Calculated properties

[r2SCAN+rVV10] BaLuCdPSe2 (space group Cmcm, no. 63): calculated density = 6.50 g/cm3, signed distance to the hull of all other phases (positive above) = 57 meV/atom, cohesive energy = 4.45 eV/atom
[DFT (r2SCAN)] MnCoPtSn (space group Pmmn, no. 59): calculated density = 11.78 g/cm3, cohesive energy = 4.57 eV/atom, total DOS at the Fermi energy = 0.24 per eV per atom
[DFT (r2SCAN)] Ca11LaYPd11F72 (space group P1, no. 1): calculated density = 3.90 g/cm3, signed distance to the hull of all other phases (positive above) = 28 meV/atom, cohesive energy = 4.10 eV/atom
[r2SCAN+U] α-manganese pyrovanadate: calculated density = 3.83 g/cm3, signed distance to the hull of all other phases (positive above) = -12 meV/atom; vs lab value: Mn2V2O7 (thortveitite type, C2/m): density 3.8 g/cm³ (X-ray)
[DFT (r2SCAN)] Hf3GaC2 (space group P-3m1): calculated density = 11.65 g/cm3, signed distance to the hull of all other phases (positive above) = 15 meV/atom, cohesive energy = 7.13 eV/atom, total DOS at the Fermi energy = 0.20 per eV per atom
[r2SCAN+rVV10] BaMgMo6S8 (space group P1, no. 1): calculated density = 5.35 g/cm3, cohesive energy = 5.13 eV/atom
[DFT (r2SCAN)] Hf3GeO8 (space group P-43m, no. 215): calculated density = 9.59 g/cm3, signed distance to the hull of all other phases (positive above) = 13 meV/atom, cohesive energy = 7.13 eV/atom
[DFT (r2SCAN)] YbNiRhAs2 (space group P4/nmm, no. 129): calculated density = 9.76 g/cm3, signed distance to the hull of all other phases (positive above) = -13 meV/atom, cohesive energy = 4.45 eV/atom, total DOS at the Fermi energy = 0.77 per eV per atom
[DFT (r2SCAN)] Y3Si6N11 (space group P4bm, no. 100): calculated density = 4.12 g/cm3, signed distance to the hull of all other phases (positive above) = -43 meV/atom, cohesive energy = 6.18 eV/atom
[r2SCAN+U] inverse spinel nickel gallate (space group P4122, no. 91): calculated density = 6.16 g/cm3, signed distance to the hull of all other phases (positive above) = -45 meV/atom
[DFT (r2SCAN)] Ta (space group Pmma): calculated density = 16.57 g/cm3, signed distance to the hull of all other phases (positive above) = 51 meV/atom, cohesive energy = 7.92 eV/atom, total DOS at the Fermi energy = 1.12 per eV per atom; vs lab value: Ta (Im-3m): density 16600 kg/m³ (at STP); Ta (phase not stated): cohesive energy 782.5 kJ/mol (298 K, enthalpy of sublimation at 25 C)
[r2SCAN+U] Sn8W8O33 (space group P1): calculated density = 7.31 g/cm3, signed distance to the hull of all other phases (positive above) = 50 meV/atom
[DFT (r2SCAN)] RuGe2 (space group C2/m, no. 12): calculated density = 8.75 g/cm3, signed distance to the hull of all other phases (positive above) = 46 meV/atom, cohesive energy = 4.90 eV/atom, total DOS at the Fermi energy = 0.16 per eV per atom
[DFT (r2SCAN)] LiPa2TaO8 (space group P2, no. 3): calculated density = 8.91 g/cm3, cohesive energy = 7.20 eV/atom
[DFT (r2SCAN)] YCo4B2C (space group Cmmm, no. 65): calculated density = 6.81 g/cm3, signed distance to the hull of all other phases (positive above) = 92 meV/atom, cohesive energy = 5.63 eV/atom, total DOS at the Fermi energy = 0.59 per eV per atom
[DFT (r2SCAN)] GdLuO3 (space group R-3, no. 148): calculated density = 8.71 g/cm3, signed distance to the hull of all other phases (positive above) = 49 meV/atom, cohesive energy = 7.09 eV/atom
[DFT (r2SCAN)] Y7CdF23 (space group Pm, no. 6): calculated density = 5.02 g/cm3, signed distance to the hull of all other phases (positive above) = 40 meV/atom, cohesive energy = 5.87 eV/atom
[DFT (PBEsol)] ZnTeO4 (space group P4/m): calculated density = 5.07 g/cm3, signed distance to the hull of all other phases (positive above) = 58 meV/atom
[DFT (r2SCAN)] MoReB2 (space group I41md, no. 109): calculated density = 12.45 g/cm3, signed distance to the hull of all other phases (positive above) = 143 meV/atom, cohesive energy = 6.69 eV/atom, total DOS at the Fermi energy = 0.58 per eV per atom
[r2SCAN+rVV10] CrICl (space group Pmmn, no. 59): calculated density = 4.08 g/cm3, signed distance to the hull of all other phases (positive above) = 46 meV/atom, cohesive energy = 3.15 eV/atom
[DFT (r2SCAN)] HfMoO4 (space group I41md): calculated density = 7.81 g/cm3, signed distance to the hull of all other phases (positive above) = 108 meV/atom, cohesive energy = 6.75 eV/atom, total DOS at the Fermi energy = 0.19 per eV per atom
[DFT (r2SCAN)] CuNiO2 (space group I41/amd, no. 141): calculated density = 6.88 g/cm3, signed distance to the hull of all other phases (positive above) = 88 meV/atom, cohesive energy = 4.44 eV/atom
[DFT (r2SCAN)] calcium chromate(V) (space group R-3c, no. 167): calculated density = 3.42 g/cm3, signed distance to the hull of all other phases (positive above) = 38 meV/atom, cohesive energy = 5.43 eV/atom
[DFT (r2SCAN)] AlO2H (space group P63/mmc, no. 194): calculated density = 3.27 g/cm3, cohesive energy = 5.37 eV/atom; vs lab value: AlO2H (diaspore, Pnma): density 3.4 g/cm³ (specific gravity)